compound; theory; remark; result
ZnGeAs₂(110) [I4̄2d]/InGaP₂(112) [P4̄m2] [zincblende (110)], coincidence cell 2; r²SCAN+rVV10; -; "work of separation 1.73 J/m²; shortest distance across 2.33 Å; interface dipole 0.07 eV"
Pmc21 ScAlN2(110) on Im-3m W(110); r²SCAN+rVV10; this method missed its lab check; "static permittivity of the film's bulk crystal along the normal 10.3; electronic permittivity of the film's bulk crystal along the normal 5.37"
NiMnSb(100) [F4̄3m]/TiAlN₂(001) [P4/mmm] [rock salt (100)]; r²SCAN+rVV10; -; "work of separation 3.78 J/m²; shortest distance across 1.89 Å; contact potential 2.22 eV"
β-Al0.5In0.25Ga1.25O3/β-AlGaO3 on β-Al0.5In0.25Ga1.25O3(010); a dielectric-dependent hybrid+SOC; this method failed a lab check: barrier for holes; hole barrier from the first layer into the second 0.090 eV
CuAlTe₂(103) [I4̄2d] covered by AgInS₂(103) [I4̄2d]; r²SCAN+rVV10 with HSE06 band edges; not checked against measurements; "valence offset (film less substrate) -0.81 eV; conduction offset (film less substrate) -1.46 eV"
Sb₂TeSe₂ homobilayer; r²SCAN+rVV10; -; "normal stiffness 39.5 GPa/nm; shear stiffness 16.1 GPa/nm; gap between the layers' outermost nuclei 2.976 Å"
SiC₂N₄(100) [Pn3̄m] (distorted by relaxation)/Nb(100) [Im3̄m]; r²SCAN+rVV10; "an idealized interface; this method failed its lab check"; "inverse interface capacitance with frozen ions -9.3 m²/F; added equivalent oxide thickness with frozen ions -3.2 Å"
interface between Re(0001) and W₂C(111) (ζ-Fe2N type); r²SCAN+rVV10; -; "work of separation 4.14 J/m²; work of adhesion (at most twice the metal's surface energy) 4.14 J/m²; contact angle 73 degrees; spacing 1.68 Å"
LaS on CdTe(001); r²SCAN with HSE06 band edges; this method failed its lab check; "electron barrier 0.24 eV; hole barrier 1.00 eV"
P-4m2 AlInAs2(100) [zincblende (110)] on Pna21 LiB3O5(100); r²SCAN+rVV10 with HSE06 band edges; -; "valence offset (film less substrate) 5.85 eV; conduction offset (film less substrate) -1.17 eV"
TiNbTe₄ homobilayer; r²SCAN+rVV10; -; "normal stiffness 55.9 GPa/nm; shear stiffness 24.4 GPa/nm; gap between the layers' outermost nuclei 3.243 Å"
amorphous B0.6Hf0.4O1.7 on 4H-SiC; r²SCAN with hybrid band edges; "a learned potential made the glass; this method failed a lab check: barrier for electrons"; electron barrier 1.904 eV
C49-TiSi2 on Si(110), with segregated Er; r²SCAN with HSE06 band edges; "this method failed its lab check; 4f levels left out"; "electron barrier 0.28 eV; hole barrier 0.84 eV"
P-3m1 Er2O2Se(01-11) on P21/c La2SiO5(10-1); r²SCAN+rVV10; -; "work of separation 0.99 J/m²; shortest distance across 2.19 Å; interface dipole 0.43 eV"
Pnnm CuSe2(010) on Fm-3m BaSe(100); r²SCAN+rVV10; this method failed a lab check: work of separation; work of separation 0.39 J/m²
Fd-3m Ge(110) on F-43m SiGe(110); r²SCAN+rVV10 with HSE06 band edges; not checked against measurements; "valence offset (film less substrate) 0.46 eV; conduction offset (film less substrate) 0.12 eV"